DFT results

BaPtIrSi2 (I-4m2, #119) | r²SCAN | mass per unit volume: 9.103 g/cc | ⟨dNN⟩: 2.612 Å | a: 4.044 Å | c: 12.96 Å | mean bond length between the Si site and its 4 nearest neighbours: 2.401 Å
NbCo4Pt (F-43m), -1.5% biaxial strain in the (001) plane | GGA-PBEsol | mass per unit volume: 12.30 g/cc | ⟨dNN⟩: 2.425 Å | shortest Co–neighbor distance in the first coordination shell: 2.287 Å | maximum distance from Co to its first-shell neighbors: 2.345 Å | perpendicular strain ε⊥ along the (001) normal: 1.283 %
Mn8Ge (I4/mmm, #139) | GGA-PBEsol | mass per unit volume: 8.820 g/cc | ⟨dNN⟩: 2.356 Å | a: 7.422 Å | c: 3.501 Å | mean bond length between the Mn site and its 12 nearest neighbours: 2.467 Å
Pb2FeMoO6 (P4/mmm, #123) | r²SCAN (remark: doubtful) | mass per unit volume: 8.718 g/cc | ⟨dNN⟩: 2.123 Å | a: 5.638 Å | c: 3.969 Å | mean bond length between the Pb site and its 12 nearest neighbours: 2.815 Å